BaAgAs in P63/mmc, O on As's site by HSE06 hybrid DFT → E(+1/0) - E_VBM 0.34 eV, donor ionization energy (+1/0) 0.35 eV, acceptor ionization energy (0/−1) 0.55 eV, E_CBM - E(0/−1) 0.14 eV
CdPtGeO5 in C2/c, O vacancy, site 8f at 0.11 0.21 0.62 by HSE06 hybrid DFT (remark: further charges may be stable) → acceptor ionization energy (0/−1) 1.55 eV, E_CBM - E(0/−1) 0.81 eV, E(−1/−2) - E_VBM 2.35 eV, E_CBM - E(−1/−2) 0.01 eV
Ca4SrP8 in #12, phosphorus vacancy, site 4i at 0.45 0 0.34 by DD-RSH-CAM → E(+1/0) - E_VBM 1.95 eV, donor ionization energy (+1/0) 0.03 eV
CaAlSiO4F in C2/c, Ce on Ca's site by r2SCAN with HSE06 band edges → E(+2/+1) - E_VBM 1.93 eV, E_CBM - E(+2/+1) 5.34 eV, E(+1/0) - E_VBM 6.56 eV, donor ionization energy (+1/0) 0.71 eV, acceptor ionization energy (0/−1) 6.98 eV, E_CBM - E(0/−1) 0.29 eV
alpha-Al2O3 in R-3c, Rh on Al's site by DD-RSH-CAM (remark: further charges may be stable) → E(+4/+3) - E_VBM 0.56 eV, E_CBM - E(+4/+3) 9.49 eV, E(+3/+2) - E_VBM 0.98 eV, E_CBM - E(+3/+2) 9.08 eV, E(+2/+1) - E_VBM 1.05 eV, E_CBM - E(+2/+1) 9.00 eV
Zn2TeSe in #156, lithium substituting for zinc, site 1a at 0 0 0 by r2SCAN+rVV10 with HSE06 band edges → acceptor ionization energy (0/−1) 0.08 eV, E_CBM - E(0/−1) 1.42 eV
Os2Mg4LiH13 in #194, zinc substituting for lithium by r2SCAN with HSE06 band edges → E(+1/−1) - E_VBM 3.51 eV, E_CBM - E(+1/−1) 1.08 eV
wollastonite (calcium metasilicate) in #2, carbon substituting for oxygen, site 2i at 0.27 0.32 0.28 by r2SCAN with HSE06 band edges → E(+1/0) - E_VBM 2.75 eV, donor ionization energy (+1/0) 3.92 eV, acceptor ionization energy (0/−1) 3.80 eV, E_CBM - E(0/−1) 2.86 eV, E(−1/−2) - E_VBM 5.21 eV, E_CBM - E(−1/−2) 1.46 eV